Computed values

* SnBa4S5 in I4, #79: r2SCAN+rVV10, calibrated ¹¹⁹Sn isomer shift 3.59 mm/s
* SnY3Se2 in C2/c, #15, element: Sn: r2SCAN, calibrated ¹¹⁹Sn isomer shift 1.87 mm/s